At the rVV10 level, N_S (site 2 of 5) in triclinic Hf2 S5 Ta1 Te1 (P1, no. 1) (site fraction 1/20) shows a substitution energy E_sub of 0.46 eV. At the rev-vdW-DF2 level, Co_Sn in zeta′-Au5Sn (site fraction 1/4) (remark: doubtful: it includes the strain energy of another functional's geometry) shows a substitution energy E_sub of 1.42 eV. According to PBEsol, Ti_Al (site 3 of 3) in hexagonal Al5 Mo1 (P6322, no. 182) (site fraction 1/30) has a substitution energy E_sub of -0.02 eV. At the PBEsol level, P_Pt in 1T-PtTe2 (site fraction 1/9) (remark: doubtful) shows a substitution energy E_sub of 1.40 eV. According to WC, Ca_Lu in fergusonite LuNbO4 (site fraction 1/4) (remark: doubtful: it includes the strain energy of another functional's geometry) has a substitution energy E_sub of 3.68 eV. According to PBEsol, Cu substituting for Pt (site 2 of 2) in D022 VPt3 (I4/mmm) (1 in 24) has a substitution energy E_sub of 0.46 eV. At the r2SCAN level, Mg_Rh in tetragonal Rh1 Ti2 (I4/mmm, no. 139) (site fraction 1/9) shows a substitution energy E_sub of 2.75 eV. At the HSE06 level, Be_Si in zinc blende SiGe (F-43m, no. 216) (site fraction 1/16) (remark: doubtful: it includes the strain energy of another functional's geometry) shows a substitution energy E_sub of 1.84 eV. According to optB88-vdW, Ge substituting for Sn in ScPt9Sn2 (P4/mmm) (1 in 4) (remark: doubtful: it includes the strain energy of another functional's geometry) has a substitution energy E_sub of 0.16 eV. At the PBEsol level, Sn_Sb in tetragonal Li3 S4 Sb1 (I-42m, no. 121) (site fraction 1/8) shows a substitution energy E_sub of 0.58 eV. According to HSE06, Cu_Ir in tetragonal In1 Ir1 Rh1 Zr1 (I-4m2, no. 119) (site fraction 1/8) has a substitution energy E_sub of 1.68 eV. According to MACE-MPA-0 (machine-learned potential), Co_Rh in monoclinic Mn3 Rh2 Se8 (C2/m, no. 12) (site fraction 1/4) (remark: not the ground state) has a substitution energy E_sub of 0.41 eV.